Calculated properties

monoclinic intermetallic La3Ni7Cu2 (space group C2/m, no. 12)
functional: HSE06
DOS within ~0.4 eV of E_F: 0.424 states/eV per atom

Ca2Pt7ZnP3 (space group I-4m2), neutral Pt vacancy (site 1 of 4), 26-atom cell
functional: HSEsol
DOS within ~0.4 eV of E_F: 0.262 states/eV per atom

tetragonal Y4ZnSe3 (yttrium zinc selenide) (space group I4/mmm, no. 139)
functional: HISS
DOS within ~0.4 eV of E_F: 0.343 states/eV per atom

cubic intermetallic HfMn4Al (space group F-43m, no. 216), neutral missing Hf atom, 24-atom cell
functional: mBEEF
DOS within ~0.4 eV of E_F: 0.936 states/eV per atom
spin polarisation of the electronic states near the Fermi level: 1.61 %
highest spin magnetic moment among all atomic sites: 1.260 Bohr magnetons

MgRhCo2C (space group Pmmm), Al substituting for Mg, 1 in 6
functional: N12
DOS within ~0.4 eV of E_F: 0.761 states/eV per atom
spin polarisation of the electronic states near the Fermi level: -30.08 %
total spin magnetic moment of the cell: 5.252 Bohr magnetons
highest spin magnetic moment among all atomic sites: 0.477 Bohr magnetons

trigonal intermetallic Mg3Y3AgZn2 (space group P31m, no. 157), neutral Zn antisite on the Y site, 27-atom cell
functional: r²SCAN
DOS within ~0.4 eV of E_F: 0.710 states/eV per atom

orthorhombic In2Au4BiSb (indium gold bismuth antimonide) (space group Amm2, no. 38)
functional: r²SCAN
DOS within ~0.4 eV of E_F: 0.372 states/eV per atom

monoclinic In4Al2N3P3 (space group Cm, no. 8)
functional: LDA
DOS within ~0.4 eV of E_F: 0.108 states/eV per atom

tetragonal intermetallic Co2PdAl3 (space group P4/mmm, no. 123), neutral missing Co atom, 24-atom cell
functional: GGA-PBEsol
DOS within ~0.4 eV of E_F: 0.470 states/eV per atom

trigonal intermetallic LaInAl (space group P31m, no. 157), Sn-for-In substitution, 1 in 9
functional: GGA-PBEsol
DOS within ~0.4 eV of E_F: 0.624 states/eV per atom

cubic intermetallic HfAu2Al (space group Fm-3m, no. 225), Pt-for-Au substitution, 1 in 16
functional: r2SCAN+SOC
remark: doubtful
DOS within ~0.4 eV of E_F: 0.255 states/eV per atom

tetragonal MnCo2Si (manganese cobalt silicide) (space group P4/mmm, no. 123), neutral missing Co atom, 32-atom cell
functional: GGA-PBEsol
DOS within ~0.4 eV of E_F: 0.450 states/eV per atom
total spin magnetic moment of the cell: 37.03 Bohr magnetons
highest spin magnetic moment among all atomic sites: 2.952 Bohr magnetons

hexagonal BaSi2 (barium silicide) (space group P6/mmm, no. 191)
functional: mTASK
DOS within ~0.4 eV of E_F: 0.413 states/eV per atom

tetragonal intermetallic MgSc2Mn (space group P4/mmm, no. 123), neutral C at an interstitial site, 32-atom cell
functional: GGA-PBEsol
DOS within ~0.4 eV of E_F: 0.950 states/eV per atom
spin polarisation of the electronic states near the Fermi level: -30.26 %
total spin magnetic moment of the cell: 5.028 Bohr magnetons
highest spin magnetic moment among all atomic sites: 1.452 Bohr magnetons

trigonal Ca3Cu2Ni2As4 (calcium copper nickel arsenide) (space group P-3m1, no. 164), La-for-Ca substitution (next to 6 As and 6 Cu), 1 in 9
functional: GGA-PBEsol
DOS within ~0.4 eV of E_F: 0.383 states/eV per atom

tetragonal TaMoN (tantalum molybdenum nitride) (space group P4/nmm, no. 129), Se-for-N substitution, 6.25% Se
functional: vdW-DF
DOS within ~0.4 eV of E_F: 0.305 states/eV per atom

hexagonal intermetallic CuZn15 (space group P-6m2, no. 187), neutral O at an interstitial site, 48-atom cell
functional: HISS
DOS within ~0.4 eV of E_F: 0.140 states/eV per atom

Hf4Ti3C3N4 (space group R3m)
functional: GGA-PBEsol
DOS within ~0.4 eV of E_F: 0.304 states/eV per atom
arithmetic mean of the Voigt and Reuss shear moduli: 189.6 GPa
VRH Young's modulus: 459.8 GPa
c11: 512.1 GPa
c12: 133.3 GPa
c13: 154.1 GPa

hexagonal Y8Te (yttrium telluride) (space group P-62m, no. 189)
functional: HSE06
DOS within ~0.4 eV of E_F: 0.845 states/eV per atom

tetragonal intermetallic Mg2Au4AgZn (space group P4/mmm, no. 123), Cu-for-Mg substitution (14-fold site), 1 in 8
functional: GGA-PBEsol
DOS within ~0.4 eV of E_F: 0.283 states/eV per atom

trigonal SnSi15 (tin silicide) (space group P3m1, no. 156)
functional: TM
DOS within ~0.4 eV of E_F: 0.073 states/eV per atom

B2 WMo, neutral missing Mo atom, 32-atom cell
functional: r²SCAN
DOS within ~0.4 eV of E_F: 0.473 states/eV per atom

Ru2CoNi3Al6 (space group P3m1), neutral Ni vacancy (site 1 of 3), 36-atom cell
functional: GGA-PBEsol
DOS within ~0.4 eV of E_F: 0.454 states/eV per atom

monoclinic NbW3S3Se5 (space group Cm, no. 8), neutral missing W atom (site 2 of 3), 24-atom cell
functional: rVV10
remark: doubtful: the cell, or its vacuum, may be too small for this result
DOS within ~0.4 eV of E_F: 0.198 states/eV per atom

trigonal Sc2C (scandium carbide) (space group P-3m1, no. 164), N-for-C substitution, 1 in 9
functional: TM
DOS within ~0.4 eV of E_F: 0.809 states/eV per atom

tetragonal intermetallic MnFe9Co2 (space group P4/mmm, no. 123), neutral Mn antisite on the Fe site (site 4 of 4), 24-atom cell
functional: r²SCAN
DOS within ~0.4 eV of E_F: 0.674 states/eV per atom
spin polarisation of the electronic states near the Fermi level: -54.05 %
total spin magnetic moment of the cell: 62.69 Bohr magnetons
highest spin magnetic moment among all atomic sites: 3.413 Bohr magnetons

Ba2Zn6Sn3 (space group P31m), neutral Zn vacancy (7-fold site), 33-atom cell
functional: AM05
remark: doubtful: the average over energy may be far from the value at the Fermi level itself, and can even change the other way
DOS within ~0.4 eV of E_F: 0.324 states/eV per atom

rhombohedral CoSe (cobalt selenide) (space group R3m, no. 160)
functional: HSE06
DOS within ~0.4 eV of E_F: 0.405 states/eV per atom

tetragonal Ca2TiPd3Sb4 (calcium titanium palladium antimonide) (space group P-4m2, no. 115), neutral Ca antisite on the Sb site (site 3 of 3), 30-atom cell
functional: r²SCAN
DOS within ~0.4 eV of E_F: 0.407 states/eV per atom
spin polarisation of the electronic states near the Fermi level: 32.47 %
total spin magnetic moment of the cell: 4.224 Bohr magnetons
highest spin magnetic moment among all atomic sites: 1.344 Bohr magnetons

tetragonal intermetallic Ca2Zn3Ga4Sn (space group P-4m2, no. 115), neutral missing Zn atom (8-fold site), 30-atom cell
functional: r²SCAN
DOS within ~0.4 eV of E_F: 0.252 states/eV per atom

Ni3In2Se2 shandite, Pt-for-Ni substitution, 1 in 12
functional: r²SCAN
DOS within ~0.4 eV of E_F: 0.477 states/eV per atom

trigonal TaMoS3Se (space group P-3m1, no. 164), neutral missing Se atom, 36-atom cell
functional: rVV10
DOS within ~0.4 eV of E_F: 0.317 states/eV per atom